First-principles data

[transition-state theory on r2SCAN+rVV10] single CO molecule on suspended graphene with one H-terminated nanopore (ten atoms of two adjacent rings missing, one H on each of 8 rim atoms) (remark: not checked against measurements; rough, by a factor of ten or more; no tunnelling): per-pore rate of crossing the membrane barrier as log₁₀(r/s⁻¹), from the free gas at 25 °C and 1 bar = 1.8, log10(A/s⁻¹) for barrier crossing through the sheet, per pore, from the gas at 1 bar and 25 °C = 5.3, per-pore rate of crossing the membrane barrier as log₁₀(r/s⁻¹), from the free gas at 400 °C and 1 bar = 4.3, log10(A/s⁻¹) for barrier crossing through the sheet, per pore, from the gas at 1 bar and 400 °C = 5.8